Sn2S2SeTe (No. 11) / HSE06 hybrid DFT / calculated electronic band gap 0.00 eV
C23H25NO4 (P-1), at 2 GPa / DFT-LDA / calculated electronic band gap 1.69 eV
Sn3PtS7Te (No. 160), uniaxial [0001] strain of +3%, laterally clamped / HSE06 hybrid DFT / calculated electronic band gap 1.25 eV
C7H10O5 (No. 4), under 3 GPa pressure / rVV10 / calculated electronic band gap 4.14 eV
C12H12S4 (No. 14), under 4 GPa pressure / TASK / calculated electronic band gap 1.49 eV
Mg2RuFeO6 (R3), R3 order with 100% unlike pairs / r2SCAN meta-GGA (remark: doubtful: the run may have ended in a false, metastable or unconverged electronic or spin state) / calculated electronic band gap 0.00 eV
InCuGeS3 (Ama2), on the lattice of InCuSnS3 / HSE06 hybrid DFT (remark: doubtful: the result may have an error that comes from the set-up or the analysis) / calculated electronic band gap 1.52 eV
CeZnIn (No. 194), ε_biax = +2.25% in the (11-20) plane, all other strains zero / HSEsol / calculated electronic band gap 0.00 eV